rev-vdW-DF2 run on bare (110)-oriented copper surface, ordered monolayer of the carboxylic acid C11H5F17O2 (R-COOH → RCOO* + ½ H2, R = 1H,1H,2H,2H-perfluorodecyl), 3.72 molecules per nm², 2 per cell (remark: not checked against measurements) finished: work function Φ of the uncoated substrate = 4.73 eV
r2SCAN+rVV10 on rev-vdW-DF2 geometries run on theta-TaN(0001) terminated by Ta, ordered monolayer of the phosphonic acid C12H27O3P (R-PO(OH)2 → RPO3H* + ½ H2, R = dodecyl), 3.36 molecules per nm², 1 per cell (remark: not checked against measurements) finished: work function Φ of the uncoated substrate = 5.25 eV
optB88-vdW on rev-vdW-DF2 geometries run on bare Co(0001), ordered monolayer of the alcohol C18H38O (R-OH → RO* + ½ H2, R = octadecyl), 3.81 molecules per nm², 1 per cell (remark: not checked against measurements; noisy by about 0.05 eV) finished: work function Φ of the uncoated substrate = 5.24 eV
rev-vdW-DF2 run on bare (111)-oriented platinum surface, ordered monolayer of the phosphonic acid C12H11O3P (R-PO(OH)2 → RPO3H* + ½ H2, R = biphenyl-4-yl), 5 molecules per nm², 2 per cell (remark: not checked against measurements) finished: work function Φ of the uncoated substrate = 5.97 eV
r2SCAN+rVV10 on rev-vdW-DF2 geometries run on bare (110)-oriented RuAl surface, ordered monolayer of the thiol C6H6S (R-SH → RS* + ½ H2, R = phenyl), 3.19 molecules per nm², 2 per cell (remark: not checked against measurements; r2SCAN+rVV10's magnetism here may be an artefact) finished: work function Φ of the uncoated substrate = 4.82 eV
optB88-vdW on rev-vdW-DF2 geometries run on bare (111)-oriented gold surface, ordered monolayer of the phosphonic acid C12H11O3P (R-PO(OH)2 → RPO3H* + ½ H2, R = biphenyl-4-yl), 3.43 molecules per nm², 1 per cell (remark: not checked against measurements; noisy by about 0.05 eV; without the herringbone reconstruction) finished: work function Φ of the uncoated substrate = 5.47 eV
optB88-vdW on rev-vdW-DF2 geometries run on bare (10-10)-oriented ruthenium surface, ordered monolayer of the amine C4H11N (R-NH2 → RNH2*, R = butyl), 4.36 molecules per nm², 1 per cell (remark: not checked against measurements; noisy by about 0.05 eV) finished: work function Φ of the uncoated substrate = 5.04 eV
optB88-vdW on rev-vdW-DF2 geometries run on bare (111)-oriented aluminum surface, ordered monolayer of the alcohol C8H18O (R-OH → RO* + ½ H2, R = octyl), 4.15 molecules per nm², 2 per cell (remark: not checked against measurements; noisy by about 0.05 eV) finished: work function Φ of the uncoated substrate = 4.22 eV
optB88-vdW on rev-vdW-DF2 geometries run on bare (100)-oriented ZrN surface, ordered monolayer of the phosphonic acid C18H39O3P (R-PO(OH)2 → RPO3H* + ½ H2, R = octadecyl), 4.77 molecules per nm², 1 per cell (remark: not checked against measurements; noisy by about 0.05 eV) finished: work function Φ of the uncoated substrate = 2.71 eV
BEEF-vdW on rev-vdW-DF2 geometries run on bare (111)-oriented palladium surface, ordered monolayer of the phosphonic acid C6H7O3P (R-PO(OH)2 → RPO3H* + ½ H2, R = phenyl), 5.09 molecules per nm², 2 per cell (remark: not checked against measurements; r2SCAN+rVV10's magnetism here may be an artefact) finished: work function Φ of the uncoated substrate = 5.48 eV
rev-vdW-DF2 run on bare Nb(110), ordered monolayer of the carboxylic acid C13H26O2 (R-COOH → RCOO* + ½ H2, R = dodecyl), 3.72 molecules per nm², 2 per cell (remark: not checked against measurements) finished: work function Φ of the uncoated substrate = 4.68 eV
BEEF-vdW on rev-vdW-DF2 geometries run on bare (0001)-oriented titanium surface, ordered monolayer of the phosphonic acid C4H11O3P (R-PO(OH)2 → RPO3H* + ½ H2, R = butyl), 3.85 molecules per nm², 2 per cell (remark: not checked against measurements; r2SCAN+rVV10's magnetism here may be an artefact) finished: work function Φ of the uncoated substrate = 4.53 eV
BEEF-vdW on rev-vdW-DF2 geometries run on bare (111)-oriented iridium surface, ordered monolayer of the carboxylic acid C9H18O2 (R-COOH → RCOO* + ½ H2, R = octyl), 5.24 molecules per nm², 1 per cell (remark: not checked against measurements) finished: work function Φ of the uncoated substrate = 5.72 eV